r2SCAN+rVV10 run on Cu₃TiTe₄ (space group P4̄3m) finished: wavelength (dip in reflectance) = 430 nm, reflectance (dip in reflectance) = 32 %
r²SCAN run on La₄Pd₂In₅ (space group P2/m) finished: wavelength (dip in reflectance) = 390 nm, reflectance (dip in reflectance) = 44 %
r²SCAN run on Zr₆Pd₅Au (space group C2/m) finished: wavelength (dip in reflectance) = 410 nm, reflectance (dip in reflectance) = 34 %
r²SCAN run on MgAuAl (space group P6̄2m) finished: wavelength (dip in reflectance) = 430 nm, reflectance (dip in reflectance) = 60 %
r²SCAN run on RbPb2F7 (space group Cmmm) finished: wavelength (dip in reflectance) = 520 nm, reflectance (dip in reflectance) = 2 %
r²SCAN run on Ti4SnC2P (space group P-6m2) finished: wavelength (dip in reflectance) = 460 nm, reflectance (dip in reflectance) = 44 %
r²SCAN run on MgHfIn2 (space group P4/mmm) finished: wavelength (dip in reflectance) = 720 nm, reflectance (dip in reflectance) = 53 %
r²SCAN run on Pd₂Zn₃In (space group P6/mmm) finished: wavelength (dip in reflectance) = 620 nm, reflectance (dip in reflectance) = 48 %
r²SCAN run on Pt2Al3 (space group P-3m1) finished: wavelength (dip in reflectance) = 620 nm, reflectance (dip in reflectance) = 38 %
r²SCAN run on Mg₃Ga₄Al₇ (space group C2/m) finished: wavelength (dip in reflectance) = 620 nm, reflectance (dip in reflectance) = 70 %
r²SCAN run on Sc2AlB6 (space group P6/mmm) finished: wavelength (dip in reflectance) = 620 nm, reflectance (dip in reflectance) = 29 %
r²SCAN run on Ca₃NiP₄ (space group Immm) finished: wavelength (dip in reflectance) = 460 nm, reflectance (dip in reflectance) = 30 %
r²SCAN run on Sc₂HgTl (space group Fm3̄m) finished: wavelength (dip in reflectance) = 690 nm, reflectance (dip in reflectance) = 50 %
r²SCAN run on TiPt₃Cu₂ (space group Cmmm) finished: wavelength (dip in reflectance) = 630 nm, reflectance (dip in reflectance) = 56 %
r²SCAN run on Ca₂Mg₃Sn₄ (space group Cmce) finished: wavelength (dip in reflectance) = 580 nm, reflectance (dip in reflectance) = 50 %
r²SCAN run on La₂Rh₃Ir (space group R3̄m) finished: wavelength (dip in reflectance) = 480 nm, reflectance (dip in reflectance) = 51 %
r2SCAN+rVV10 run on Rb₂TlSb₂ (space group C2/m) finished: wavelength (dip in reflectance) = 630 nm, reflectance (dip in reflectance) = 29 %
r²SCAN run on TaPt₅Cu₂ (space group I4/mmm) finished: wavelength (dip in reflectance) = 520 nm, reflectance (dip in reflectance) = 57 %
r²SCAN run on Ba2Ni4Ga3Sn (space group P-4m2) finished: wavelength (dip in reflectance) = 450 nm, reflectance (dip in reflectance) = 43 %
r²SCAN run on SrLaAuSn (space group F4̄3m) finished: wavelength (dip in reflectance) = 720 nm, reflectance (dip in reflectance) = 48 %
r²SCAN run on tetragonal palladous oxide (space group P4₂/mmc) finished: wavelength (dip in reflectance) = 610 nm, reflectance (dip in reflectance) = 35 %
r²SCAN run on Ba₂Au₄Zn₃Al (space group P4̄m2) finished: wavelength (dip in reflectance) = 560 nm, reflectance (dip in reflectance) = 60 %
r²SCAN run on SrMg2Ga4Al (space group R-3m) finished: wavelength (dip in reflectance) = 390 nm, reflectance (dip in reflectance) = 71 %
r²SCAN run on La₈Ir₃ (space group R3̄) finished: wavelength (dip in reflectance) = 480 nm, reflectance (dip in reflectance) = 39 %